At the rev-vdW-DF2 level, a sheet of MoReS4 (Pm) (1 layer) shows a work function of 4.73 eV. At the RPBE level, Be2Si2As3P (Pm, #6) shows a density of states within about 0.4 eV of the Fermi level of 0.069 states/eV per atom.